According to r²SCAN+SOC, neutral antisite W on the vanadium sublattice (site 2 of 6) in ordered V$_{7}$W$_{0.5}$Mo$_{0.5}$ [Cmmm] (relative to the pure elements, supercell of 32 atoms) has a defect formation energy of -0.07 eV. According to vdW-DF3-opt1, a (1 1 0)-oriented surface of Sn$_{4}$Au$_{2}$Pd [C2/m] (11.7 Å thick) has a vacuum work function of 4.48 eV. At the HSE06 level, a (10-10) film of Sc3RuPt2 (about 12 Å thick ({211} on the underlying cubic axes), with Pd for the outermost Pt) shows a calculated band-gap energy of 0.00 eV. According to HSE06, a neutral Ge-site vacancy (next to 4 Ge) in ordered Ge$_{0.6}$Si$_{0.4}$ [I4$_{1}$/amd] (30-atom host supercell) has a calculated E$_{gap}$ (HOMO-LUMO) of 0.000 eV. At the r2SCAN level, In$_{2}$CoSc$_{3}$ [P4/mmm] shows a formation energy from the elements of -0.53 eV atom⁻¹. In experiments on undoped CdSnO3 (ilmenite, R-3), the band gap is 3.07 eV. According to HSE06, As substituting for O in ilmenite CdSnO3 [R-3] (1 in 24) has a calculated largest energy gap near the Fermi level of 1.313 eV and a calculated E$_{gap}$ (HOMO-LUMO) of 0.000 eV. At the MACE-MPA-0 (machine-learned potential) level, a neutral O interstitial defect in AlTa$_{3}$B$_{8}$ [P6/mmm] (relative to the pure elements, supercell of 48 atoms) shows a defect formation energy of -0.65 eV. At the PBEsol level, Hf2Ge [I4/mcm] shows a mean density of states in a window of roughly ±0.4 eV centred on E$_{F}$ of 0.440 states/eV per atom. At the LDA level, Ba incorporated on the Ca sublattice (18-fold site) in In$_{4}$Mg$_{7}$Ca$_{3}$ [P$\bar{1}$] (site fraction 1/6) shows a mean density of states in a window of roughly ±0.4 eV centred on E$_{F}$ of 0.513 states/eV per atom. According to vdW-DF-C09, the (11-20) surface of V2IrC [P63/mmc] (7.1 Å film) has a vacuum work function of 3.97 eV. At the BEEF-vdW level, NiPd$_{3}$Fe$_{2}$ [C2/m] shows a mean density of states in a window of roughly ±0.2 eV centred on E$_{F}$ of 0.905 states/eV per atom, a spin polarization near E$_{F}$ of -71.07 % and a maximum local spin moment of 3.019 μ_B. At the MACE-MPA-0 (machine-learned potential) level, a (0 1 0)-oriented surface of GaAu$_{5}$Sc$_{6}$ [Cmmm] (14.3 Å thick) shows a surface formation energy of 0.96 J/m^2. At the PBEsol level, SrMgGa4 [P6/mmm] (remark: without LO-TO splitting) shows an ω$_{max}$(Γ) of 211 1/cm. At the r²SCAN+SOC level, the (110) surface of CeSi2 [I41/amd] (5.7 Å film) shows a vacuum work function of 3.61 eV. According to optPBE-vdW, a (11$\bar{2}$0)-oriented surface of VTaB$_{4}$ [P6/mmm] (6.1 Å thick) has a mean density of states in a window of roughly ±0.2 eV centred on E$_{F}$ of 0.270 states/eV per atom. At the r2SCAN level, SnAuSc [P6$_{3}$mc] shows a mean density of states in a window of roughly ±0.2 eV centred on E$_{F}$ of 0.225 states/eV per atom. At the PBEsol level, a (1 0 1)-oriented surface of CuRh$_{5}$Fe$_{4}$ [P4/mmm] (8.8 Å thick) shows a vacuum work function of 4.30 eV. According to HSE06, a (0 1 0)-oriented surface of In$_{2}$Ca$_{2}$SrGe [Cmcm] (5.8 Å thick) has a mean density of states in a window of roughly ±0.2 eV centred on E$_{F}$ of 0.377 states/eV per atom. According to PBEsol, Ga incorporated on the Zn sublattice in ZnPdLa [Pnma] (site fraction 1/8) has a mean density of states in a window of roughly ±0.4 eV centred on E$_{F}$ of 0.633 states/eV per atom. At the LDA level, SrCaCo4B4 [F222] shows a mean density of states in a window of roughly ±0.4 eV centred on E$_{F}$ of 0.324 states/eV per atom. According to r2SCAN, a neutral N interstitial defect in Bi$_{4}$Rh [C2/m] (30-atom host supercell) has a mean density of states in a window of roughly ±0.4 eV centred on E$_{F}$ of 0.480 states/eV per atom. At the r2SCAN level, a neutral S-site vacancy (next to 1 Nb and 2 Sn) in a sheet of Sn$_{2}$NbS$_{6}$ (relative to the pure elements, supercell of 27 atoms) shows a defect formation energy of 1.74 eV. According to PBEsol, HfZr7O4 [Cm] has a mean atomic volume of 15.4 Å³/atom. According to SevenNet-l3i5 (machine-learned potential), Pb incorporated on the Al sublattice in Al$_{2}$Ca$_{3}$P$_{4}$ [C2/c] (site fraction 1/8) has a ΔE$_{sub}$ of 2.27 eV.